Computed values

Crystal & Space group & Case & Functional & κ$_{L}$ along a [W m⁻¹ K⁻¹] & Lattice thermal conductivity κ$_{l}$ in the b direction [W m⁻¹ K⁻¹] & c-axis phonon thermal conductivity k$_{ph}$ [W m⁻¹ K⁻¹] \\
\hline
cobalt sulfarsenide & Pca2$_{1}$ & at 600 K & DFT (r2SCAN) & 14 & 12 & 15 \\